DFT results

| Formula | Space group | Case | Method | Remark | Result |
|---|---|---|---|---|---|
| CHOH adsorbed on Ru(0001) precovered with 1.3 (Cp) per nm² | - | 1.59 nm² cell | r²SCAN+rVV10//rev-vdW-DF2 | the same calculation in rev-vdW-DF2 missed its lab check on clean surfaces; an adsorbed state may be short-lived | formation energy (against CH4(g), H2O(g) and H2(g)) 1.21 eV |
| a-InGaZnO (In:Ga:Zn = 4:2:3) | - | In atom (neighbours O at 2.11, 2.11, 2.19 and 2.29 Å; nearest metal Zn at 3.28 Å; 2.32 Å from the defect) with the most spin in its sphere at an O vacancy holding one H (charge 0; as H on metal; the missing O was bonded to 3 In; nearest metals In at 2.1 Å, In at 2.2 Å, In at 2.3 Å, Ga at 3.0 Å and Zn at 3.4 Å) | LAK on r²SCAN geometries | not checked against measurements; a learned potential made the glass; it may ionize in a larger cell; the isotropic part lacks core polarization; this form is never the stable one in HSE06 | isotropic ¹¹⁵In hyperfine coupling 6044 MHz; principal ¹¹⁵In hyperfine value (smallest in size) 5984 MHz; principal ¹¹⁵In hyperfine value (middle in size) 6005 MHz; principal ¹¹⁵In hyperfine value (largest in size) 6145 MHz |
| CuAu-type As₂GaIn | - | Be_Ga, In and Ga in alternate (001) planes (the real alloy is mostly random), charge -1, D2d symmetry, atom: the defect's Be, with 4 As as neighbours | r2SCAN | - | on-site force constant (stiffest axis, with all other atoms held) 5.70 eV/Å²; on-site force constant (middle axis, with all other atoms held) 5.69 eV/Å²; on-site force constant (softest axis, with all other atoms held) 5.58 eV/Å² |
| the reaction cyclo[C(CH)CHCHCHCH]* → cyclo[C(C)CHCHCHCH]* + H* on Rh(100) | - | - | r²SCAN+rVV10//rev-vdW-DF2 | not checked against measurements | reaction energy (each species adsorbed separately) -0.17 eV |
| step MoCl* → Mo* + Cl* on the Si-terminated Mo₃Si(110) surface with a Si precoverage of 5.9 nm⁻² | - | slab area 1.35 × 10⁻¹⁴ cm² per cell | harmonic transition-state theory on r²SCAN+rVV10//rev-vdW-DF2 | the same calculation in rev-vdW-DF2 missed its lab check on clean surfaces' barriers; the surface itself rearranges; the products may have a lower form, or attract | log10 of the backward rate constant in s⁻¹ (300 °C, per site at unit coverages) 13.1 |
| InGaZnO₄ with an amorphous structure | - | O atom (bonded to 2 In and 2 Zn; 3.74 Å from the defect) at an O vacancy with one H 2.2 Å away (charge -1; as H on metal; the missing O was bonded to 1 Ga and 2 Zn; the metals nearest to the vacant site are Zn at 1.6 Å, Ga at 1.7 Å, Zn at 1.7 Å, Zn at 2.7 Å and Zn at 3.3 Å) | HSE06 on r²SCAN geometries | such values missed their lab check; a learned potential made the glass; it may ionize in a larger cell; metals trap two of the electrons, and in HSE06 such forms are almost never as stable as charge +1 | quadrupole coupling C_Q of ¹⁷O -3.23 MHz |
| monoclinic O₂Zr | - | Mg_Zr–N_O center, charge +3, on the O site with 3 Zr at 2.05 to 2.16 Å, atom: O with 1 N at 1.28 Å, 1 Mg at 2.24 Å and 2 Zr at 2.44 to 2.59 Å, 1.3 Å from the defect | PBEsol ΔSCF on r²SCAN geometries | such values missed their lab check; less sure, as charge may have moved towards the hole | core-level O 1s binding-energy shift (relative to the same site in the perfect crystal) 4.17 eV; core-level O 1s binding-energy shift (relative to the mean over O's sites in the perfect crystal) 3.95 eV |
| hydroxylated m-HfO₂(-111) with 2.3 terminal and 2.3 bridging OH groups per nm² | - | those unreacted O-H bonds that were held in place (4 per cell) around the step O-H* + GaEt3 → O-GaEt2* + C2H6, computational cell 1.3 nm² in area | finite-field PBEsol | not checked against measurements; each bond is taken as a local mode | summed infrared intensity of their stretches (before the step, field normal to the surface) 104 km/mol |
| free-standing (-111) slab of monoclinic (P21/c) Hf₀.₅Zr₀.₅O₂ with 6 cation layers | - | Hf and Zr in alternate planes, with 2 H2O taken up on each face, doped with 2 La for Hf and 1 O vacancy per 44 Å² cell, dopants in the outermost cation layer at the face with the higher vacuum level before doping | PBEsol on r²SCAN+rVV10 geometries | not checked against measurements; includes a lasting rearrangement of the host; sensitive to the arrangement of H | change on doping in the vacuum-level step (face with the higher vacuum level before doping minus face with the lower vacuum level before doping) -0.34 eV |
| Si–O bond cleavage in SiF₃-OGa(OH)₂(H₂O) (gallium silicate cluster model) by H₃PO₄ in aqueous solution | - | 3 extra explicit H2O, [etchant] = 1 M, associative pathway | B3LYP-D4/C-PCM | this method missed its lab check; the metal has fewer neighbors than in many solids, so may react far more easily than its film; the metal may hold too few waters; forms with a further bridge, which can be much lower, were left out | Gibbs energy rise at 25 °C (between the two points that set ωB97M-V's barrier) 36.0 kJ/mol |
| cubic In₂O₃ | - | Co_In, In sublattice position coordinated by 6 O atoms, mean separation 2.18 Å, total spin magnetization 4 μB (charge state 0), 3 μB (charge state -1) | r²SCAN + one-dimensional multiphonon theory with HSE06 coupling | the spin is unsure; a lower electronic state was found; the carrier changes its orbital on the way; a real capture probably passes through an excited state; one charge would lose its carrier to a band; other routes probably dominate; such values missed their lab check badly, and real capture can be far faster | direct multiphonon capture cross-section at 300 K (electron capture at charge 0) 8.4e-22 cm² |
| cubic O₃Y₂ | - | F_O–Ge_Y center, charge -2, on the Y site with 6 O at 2.25 to 2.33 Å, atom: Y with 5 O at 2.19 to 2.38 Å and 1 F at 2.20 Å, 2.2 Å from the defect | HSE06 ΔSCF on r²SCAN geometries | such values missed their lab check, which had only other elements | core-level Y 3d binding-energy shift (relative to the same site in the perfect crystal) -0.51 eV; core-level Y 3d binding-energy shift (relative to the mean over Y's sites in the perfect crystal) -0.43 eV |
| diffusion of the pair of substitutional In and a vacancy on Ni sites along the Σ5 (310)[001] symmetric tilt grain boundary in CsCl-type NiAl | - | - | r2SCAN | not checked against measurements | segregation energy from the same defect in bulk NiAl (negative if bound) -2.67 eV |
| SiO₂(101) (α-cristobalite, 4.9 single silanols/nm²) | - | gain peak (mostly the O-H stretch of hydrogen-bonded OH bonded to Mo) in the infrared difference spectrum (after less before, reacting groups only, field normal to the surface, 20 cm-1 line width) of the step O-MoOCl3* + H2O → O-MoOCl2(OH)* + HCl (earlier: MoOCl4 binds at O-H and loses Cl as HCl), computational cell 1.6 nm² in area | r²SCAN+rVV10 | such values missed their lab check in r2SCAN+rVV10; the product may have lower forms | harmonic wavenumber 3125 cm-1 |
| hydroxylated α-Al2O3(0001), with 15.3 bridging OH per nm² | - | band of the O-H stretch of hydrogen-bonded OH bonded to two Al (the higher in wavenumber of 2 such; one mode per cell) at the reacting site before the step O-SiMe3* + Al2Me6 → O-Al2Me5* + SiMe4 (earlier: SiMe3(NMe2) binds at O-H and loses NMe2 as HNMe2), 1.4 nm² cell | PBEsol | not checked against measurements; rough, from few k-points | infrared intensity (per cell, summed over both in-plane directions) 110 km/mol |
| GaN(10-10) with all outermost Ga and N atoms singly capped by F and H respectively | - | etch step *Ga + *NH + HCl(g) + H2O(g) → *Ga-Cl + *NH-H + H2O(g) (HCl splitting its H-Cl bond over Ga and NH, with H2O as the proton's relay), simulation box with 0.99 nm² in-plane area | r²SCAN+rVV10 | the product has a lower form | length of the new Ga-Cl bond in the product 2.22 Å; length of the new N-H bond in the product 1.03 Å |
| amorphous indium zinc oxide with an atomic In:Zn ratio of 1:2 | - | O atom (bonded to 4 Zn; 3.55 Å from the defect) at interstitial H (charge -1; as a hydroxyl; nearest metals Zn at 2.5 Å, Zn at 2.7 Å, In at 2.8 Å, Zn at 2.8 Å and In at 3.1 Å) | r2SCAN | not checked against measurements; a learned potential made the glass; it may ionize in a larger cell; metals trap two of the electrons, and in HSE06 such forms are almost never as stable as charge +1; includes a lasting rearrangement of the glass; without the cell's charged background, about 0.2 eV higher per unit of positive charge; with the core hole its sign may differ | initial-state O 1s binding-energy shift (relative to its element's mean in the defect-free film) -0.14 eV; initial-state O 1s binding-energy shift (relative to the same atom without the defect) 0.04 eV |
| aqueous conversion of [Ru(C2H5O7P2)(OH)(H2O)2] (octahedral, triplet, ligand bound by 1 alcohol O and 2 phosphoryl O, protonated at phosphoryl O ×2) to [Ru(C2H6O7P2)(OH)2(H2O)2] (octahedral, triplet, ligand bound by 2 phosphoryl O, protonated at alcohol O and phosphoryl O ×2) | - | balanced by liquid water; ligand, in any protonation state: 1-hydroxyethane-1,1-diphosphonate | PBE0-D3(BJ)/SMD//B3LYP-D4 with no outer waters | not checked against measurements | standard Gibbs energy change at 25 °C 13.3 kJ/mol |
| W substituting for Ga, with H added, near the a-SiO₂/a-InGaZnO₄ interface | - | a-InGaZnO₄ side of interface 1, d = 0.3 Å | HSE06 | one site in one model; one charge is only metastable; the glass itself may hold the carrier; the passivant doesn't stay bonded at the defect; includes a wider rearrangement of the stack; not checked against measurements | transition level above valence band of amorphous InGaZnO4 (+1/0) 3.54 eV |
| wurtzite GaN co-doped with Sr (8.33% of cation sites) and Si (8.33% of cation sites) | - | stress-free, one Ga₄₀Sr₄Si₄N₄₈ SQS, homogeneous ferroelectric reversal along the path through the layered-hexagonal nonpolar reference | HSE06 on r²SCAN+rVV10 geometries | - | theoretical band gap (at the transition state) 2.36 eV |
| amorphous GeSe2 | - | reaction Ge-Se + HBr → Ge-Br + H-Se of one molecule with one Ge-Se bond, at one 2.65 Å bond picked as typical, with the attacked Ge bonded to 3 Se, and the leaving Se to 3 Ge at angles of 97° and 105° to the bond, in the product | r²SCAN+rVV10 | a learned potential made the glass; the attacked bond doesn't fully break | Bader charge of the attacked Ge 0.77 e; Bader charge of the leaving Se -0.20 e; Bader charge of the molecule's Br -0.54 e; Bader charge of the transferred H -0.01 e |
| SiMe3Cl adsorbed on amorphous Ta2O5 with 4.7 OH per nm² | - | coverage 0.79 per nm², reacted: split into SiC3H9 (on O) and Cl (unbound), 1 Si-Cl bond opened | r²SCAN+rVV10 | not checked against measurements; one small patch, and a learned potential made the glass; the surface is metastable, as it has a lower form; other products may be lower | reactive adsorption energy from the gas (negative if exothermic) -1.50 eV |
| OsSi | Pm-3m | freestanding 2.91-nm-thick (110)-oriented thin film, 14-layer slab at 300 K, current in the [1-10] direction | PBEsol on rescaled r²SCAN geometries | not checked against measurements | ballistic conductance per width 15.7 G₀/nm; ballistic conductance per cross-sectional area 0.419 ×10¹⁵ S/m²; ratio to the bulk's ballistic conductance per area 0.890; ratio to the bulk's conductivity (at the same constant relaxation time) 0.574 |
| HCHO adsorbed on the (111) face of iridium with an existing adlayer of 3.1 acac/nm² | - | 1.61 nm² cell, acac: acetylacetonate | rev-vdW-DF2 | the layer rearranges into a higher form than its reference, and a lower one may exist; the layer has a lower arrangement that the search missed; the search may have missed a lower arrangement of the layer | shortest bond from adsorbate C to surface Ir 2.12 Å; shortest bond from adsorbate O to surface Ir 2.04 Å; C-H bond length within the adsorbate 1.10 Å; C-O bond length within the adsorbate 1.40 Å |